Calculated properties

DFT-r2SCAN predicts that LaScGeO5 (C2/c) has a principal EFG component V_zz at the La site of 26.6 ×10²¹ V/m², an asymmetry parameter of the electric field gradient at La of 0.59, a La quadrupolar coupling constant C_Q (absolute value) of 133 MHz, a frequency of the uppermost La NQR line of 27.4 MHz, a principal EFG component V_zz at the Sc site of -8.52 ×10²¹ V/m² and an asymmetry parameter of the electric field gradient at Sc of 0.10.